Computed values

Q: What does r2SCAN+rVV10 on rescaled r2SCAN geometries give for O trapped at a vacancy of Ti in RuTi [Pm-3m] (O next to 1 Ru and 4 Ti, one Ru atom moved from its own site to a site of Ti) (remark: not checked against measurements)?
A: The vacancy trapping energy of interstitial oxygen neglecting zero-point energy (positive when trapping is favorable) is 1.33 eV and the O–vacancy binding energy (relative to interstitial O, positive for attraction, with r2SCAN ZPE correction) is 1.33 eV.

Task: estimate the r2SCAN meta-GGA result for oxygen trapped by the silicon vacancy in VSi$_{2}$ (vanadium silicide) [#180] (O adjacent to 1 Si and 2 V) (remark: not checked against measurements).
Answer: vacancy trapping energy of interstitial oxygen neglecting zero-point energy (positive when trapping is favorable) 1.99 eV and vacancy trapping energy of interstitial oxygen with zero-point correction (positive when trapping is favorable) 2.02 eV

Q: What does r2SCAN meta-GGA give for oxygen trapped by the titanium vacancy in Ti$_{2}$CN [#141] (O coordinated to 5 Ti, host C in off-lattice positions) (remark: not checked against measurements; the lowest interstitial has a host atom off its site, which may take a high barrier to reach; in the undisturbed crystal it would dissolve less, bind to vacancies much more strongly and perhaps move faster)?
A: The vacancy trapping energy of interstitial oxygen neglecting zero-point energy (positive when trapping is favorable) is 4.13 eV and the vacancy trapping energy of interstitial oxygen with zero-point correction (positive when trapping is favorable) is 4.13 eV.

Task: estimate the PBEsol on rescaled r2SCAN geometries result for oxygen trapped by the boron vacancy in ZrB$_{2}$ (zirconium boride) [#191] (O in 1-fold B coordination) (remark: not checked against measurements).
Answer: vacancy trapping energy of interstitial oxygen neglecting zero-point energy (positive when trapping is favorable) 3.26 eV and O–vacancy binding energy (relative to interstitial O, positive for attraction, with r2SCAN ZPE correction) 3.29 eV